With r2SCAN+rVV10, we obtain for (ethylcyclopentadienyl)(pyrrolyl)ruthenium adsorbed on a full inhibitor layer of aniline (bound by aniline → C6H6N* + ½ H2; 1.9 per nm²) on bare Ru(0001) slab (1.57 nm² cell) (remark: the inhibitors move aside, over an unknown barrier) a minimum adsorbate–surface Ru–Ru distance of 2.73 Å, a nearest-neighbor distance from the molecule's Ru to inhibitor N of 2.07 Å, a Δz of the precursor's Ru from the undisturbed layer's top heavy atom, positive above it of 0.2 Å and a total Bader charge of the adsorbed molecule of -0.09 e.

Calculations on polar orthorhombic (Pca2_1) HfO2, Al on 6.25% of cation sites, Ce on 3.12% of cation sites, compensating O vacancies on 1.56% of O sites (stress-free, one quasi-random Hf29Al2CeO63 cell, lowest unconstrained path found for polarization reversal in 32 formula units) with PBEsol (remark: not checked against measurements) yield a polarization reversal barrier of 37.6 meV per formula unit.

Calculations on the dissociation of adsorbed Al(CH3)Cl2 into adsorbed Al(CH3)Cl and Cl on Ni(111) with harmonic transition-state theory on RPBE//rev-vdW-DF2 yield a log10 of the reverse rate coefficient in s⁻¹ per surface site at 300 °C, for unit coverages of the reacting species of 10.7 and a base-10 logarithm of the reactive sticking coefficient at 300 °C of -0.5.

Calculations on a Zn atom (bonded to 4 O; 3.73 Å from the defect) at an O vacancy (charge 0; the missing O was bonded to 2 In and 1 Ga; nearest metals In at 2.4 Å, In at 2.5 Å, Ga at 3.1 Å, Ga at 3.4 Å and In at 3.5 Å) in InGaZnO4 in a low-density amorphous state at 5.24 g/cm³ with r²SCAN (remark: not checked against measurements; a learned potential made the glass; with the core hole its sign may differ) yield an initial-state Zn 1s binding energy relative to the average for zinc in the defect-free film of 0.09 eV and an initial-state chemical shift of the Zn 1s XPS binding energy from the same atom's defect-free value of 0.10 eV.

With r²SCAN, we obtain for Gd,Sc-codoped t-HfO2 (P42/nmc) with 6.25% Gd and 6.25% Sc on the cation sublattice and 3.12% of O sites vacant for charge compensation (stress-free, one quasi-random Hf28Gd2Sc2O62 cell) (remark: the same calculation in r2SCAN+rVV10 missed its lab check; the tetragonal cell is distorted, and is tetragonal only on average) an orientationally averaged static dielectric constant, clamped cell of 26.4, a smallest eigenvalue of the static εr tensor at zero strain change of 22.0, an intermediate principal static dielectric constant at constant strain of 26.7 and a highest principal static k value at fixed strain of 30.5.

Calculations on layered hexagonal (held flat) Al0.75Sc0.25N with Ca on 2.08% of the cation sites and Zr on 2.08% of the cation sites (stress-free, one quasi-random Al34Sc12ZrCaN48 cell) with HSE06 on r2SCAN+rVV10 geometries (remark: this method missed its lab check) yield a theoretical energy gap (counting any defect levels) of 3.04 eV.

Calculations on V_N in a TiN(001)/a-HfO2/TiN(001) stack with 5.2 extra O atoms per nm² (4.3 Å inside the electrode from interface 1, at a site bonded to 6 Ti, 8.6×10¹³ per cm²) with LAK (remark: one site in one model; includes another atom's leaving its site; includes a wider rearrangement of the stack; not checked against measurements) yield an E_f at the electrode's EF (N2 molecule reference) of 2.38 eV.

Calculations on a C atom (bonded to H and 2 C, and to Ti of the surface; C-C 1.36 to 1.48 Å, C-surface Ti 2.74 Å; one of 2 alike) of intact adsorbed pyridine on clean TiN(100) (coverage 0.86 per nm²) with r2SCAN on r2SCAN+rVV10 geometries yield a Bader charge on C in the ground state of -0.15 e, a Bader charge on C in the core-hole state, including the charge of the hole of -1.27 e and a number of electrons gained by the adsorbate on core-hole formation from Bader analysis, which overestimates the charge transfer of 0.71.